Computed values

Crystal  Case  Method  C-La separation at the saddle point (bond formed in the reaction) [Å]  Zn-Cl separation at the saddle point (bond formed in the reaction) [Å]  r(Zn-C) at the TS, bond broken [Å]  r(Cl-La) at the TS, bond broken [Å]  Lower bound on ν‡, the imaginary frequency at the saddle point [1/cm]
(10-10) LaCl3  ligand transfer Cl* + Zn(C2H5)2 → C2H5* + ZnCl(C2H5), which hands C2H5 to a top La atom (originally bonded to 8 Cl), 1.96 nm² cell  r2SCAN+rVV10  2.51  2.49  2.77  3.11  61